Calculated properties

4H-SiC [P63mc, #186], Va_C-S_C associate, C(h) and C(k) sites, total magnetization 0 μ_B (q = +2) and 1 μ_B (q = +1); r²SCAN; mass-weighted atomic displacement between the relaxed +2 and +1 charge states 2.60 amu^½ Å; peak atomic displacement for the +2/+1 charge-state pair 0.37 Å